DFT results

## InGaAl2Sb4 (space group P-42m, No. 111)
HSE06@PBE results
calculated direct band gap: 0.839 eV

## Sn3SiC4 (space group P-43m, No. 215), (001)-plane biaxial strain: +1.5%
GW (G0W0@PBEsol) results
calculated direct band gap: 2.091 eV

## AlBN2 (space group P3m1, No. 156), (0001)-plane biaxial strain: -3.6%
GW (G0W0@PBE) results
calculated direct band gap: 6.408 eV

## SiGe7 (space group Amm2)
HSE06 results
calculated direct band gap: 0.533 eV